the reaction Ti(CH3)Cl3(g) + 3 Al(CH3)3(g) → Al3Ti(s) + 7/2 C2H6(g) + 3 CH3Cl(g) was studied in ωB97M-V with measured sublimation enthalpies and rev-vdW-DF2's formation energy of the solid (remark: this method missed its lab check), where its 298 K reaction enthalpy equals 0.62 eV. Within ωB97M(2) with measured sublimation enthalpies, Ir(CH₂CHCH₂)₃(g) + 9 O₂(g) → Ir(s) + 9 CO₂(g) + (15/2) H₂(g) (remark: the same calculation in ωB97M-V missed its lab check) is found to have a 298 K reaction enthalpy of -37.83 eV. Within ωB97M-V with measured sublimation enthalpies, RuO₄(g) + 4/5 Si₂H₆(g) = Ru(s) + 8/5 SiO(g) + 12/5 H₂O(g) (remark: this method missed its lab check) is found to have a 298 K reaction enthalpy of -7.86 eV. Within CCSD(T) with measured sublimation enthalpies, the reaction 1/2 [RhCl(PF3)2]2(g) + 1/2 chd(g) → Rh(s) + 1/2 C6H6(g) + 2 PF3(g) + HCl(g) (chd: 1,3-cyclohexadiene) is found to have a 298 K reaction enthalpy of 0.82 eV. the reaction Mo(PhMe)2(g) + 28 N2O(g) → Mo(s) + 14 CO2(g) + 8 H2(g) + 28 N2(g) was studied in ωB97M-V with measured sublimation enthalpies (remark: this method missed its lab check), where its 298 K reaction enthalpy equals -84.57 eV. the reaction Co(iPr-dad)2(g) + 2 SiH4(g) → CoSi2(s) + 4 CH3CHCH2(g) + 4 HCN(g) + 6 H2(g) (iPr-dad: 1,4-diisopropyl-1,4-diazabutadiene) was studied in ωB97M(2) with measured sublimation enthalpies and rev-vdW-DF2's formation energy of the solid (remark: the same calculation in ωB97M-V missed its lab check), where its 298 K reaction enthalpy equals 4.84 eV. Within ωB97M-V with measured sublimation enthalpies and rev-vdW-DF2's formation energy of the solid, the reaction Rh(CH2CHCH2)3(g) + 3/2 Al(CH3)2Cl(g) → RhAl(s) + 1/2 AlCl3(g) + 3 CH3CHCH2(g) + 3/2 C2H2(g) + 3/2 H2(g) (remark: this method missed its lab check) is found to have a 298 K reaction enthalpy of 0.10 eV. the reaction NiCp2(g) + 1/3 Si3H8(g) → NiSi(s) + 2 CpH(g) + 1/3 H2(g) was studied in ωB97M-V with measured sublimation enthalpies and rev-vdW-DF2's formation energy of the solid (remark: this method missed its lab check), where its 298 K reaction enthalpy equals -2.05 eV.